{"compound": "(0001)-oriented β-Si₃N₄ with 6.0 NH₂ and 6.0 NH surface species per nm²", "system": "band of the bend of NH bonded to two Si (mixed with the antisymmetric Si-N stretch of NH bonded to two Si; the higher in wavenumber of 2 such; 2 modes per cell) at the reacting site after the step N-H* + HfCl4 → N-HfCl3* + HCl, computational cell 1.5 nm² in area", "method": "rev-vdW-DF2", "remark": "not checked against measurements; the product may have lower forms", "IR band intensity per simulation cell (electric field along the surface normal) [km/mol]": 16}
{"compound": "hydroxylated α-cristobalite SiO₂(101) (single silanols, 4.9 OH/nm²)", "system": "band of the antisymmetric Hf-Cl stretch of Cl bonded to Hf (one mode per cell) at the reacting site after the step Ta-O-H* + HfCl4 → Ta-O-HfCl3* + HCl (earlier: TaCl5 binds at O-H and loses Cl as HCl, then H2O replaces the grafted group's Cl with OH, releasing HCl (four times)), computational cell 1.6 nm² in area", "method": "GGA-PBEsol", "remark": "not checked against measurements; the product may have lower forms; less sure, as it couples to atoms that were held", "IR band intensity per simulation cell (electric field along the surface normal) [km/mol]": 2.6}
{"compound": "adsorbate-free Si(001)-(2x1)", "system": "band of the As-H stretch of AsH2 bonded to Si (the higher in wavenumber of 2 such; one mode per cell) at the reacting site after the step AsH3(g) → AsH2* + H* (at the two atoms of one dimer (bare Si and bare Ge)), computational cell 2.4 nm² in area", "method": "GGA-PBEsol", "remark": "not checked against measurements; the product may have lower forms", "IR band intensity per simulation cell (electric field along the surface normal) [km/mol]": 3.2}